{"compound": "H-terminated Si(100)-(2×1), one H per dimer atom, after substituting F for 5.1 H per nm²", "system": "1.18 nm² slab cell", "method": "r²SCAN+rVV10", "remark": "this method missed its lab check on level shifts", "valence band maximum of the slab's upper half relative to vacuum [eV]": -6.32, "lowest empty level of the top half of the slab, measured from vacuum [eV]": -5.05}